DFT results

* Mo(110) surface covered by half a monolayer of oxygen on triply coordinated sites in a (2×1) pattern, tetrakis(dimethylamido)hafnium adsorbed, 1.12 nm² cell, gas at 10 Pa: transition-state theory on rev-vdW-DF2//r2SCAN+rVV10 (remark: not checked against measurements; the adsorbed molecule has a nearly broken bond) log10 of the equilibrium fractional coverage of the molecular (non-dissociated) precursor state at 250 °C, ignoring its reactions 0.0
* clean (110) surface of tungsten, HfI4 adsorbed on a full inhibitor layer of ethanol (bound by EtOH → C2H5O* + ½ H2; 6.7 per nm²), less one molecule per cell,, 1.48 nm² cell, gas at 10 Pa: transition-state theory on r2SCAN+rVV10 (remark: not checked against measurements; the reference layer relaxed to a lower form; with estimated vibrations) log10 of the equilibrium fractional coverage of the molecular (non-dissociated) precursor state at 250 °C, ignoring its reactions -9.5